Calculated properties

AlInP2 (space group I-42d); r2SCAN; single-crystal elastic constant C11 117 GPa; single-crystal elastic constant C12 60.3 GPa; single-crystal elastic constant C13 60.8 GPa; single-crystal elastic constant C33 117 GPa; single-crystal elastic constant C44 55.8 GPa; single-crystal elastic constant C66 55.6 GPa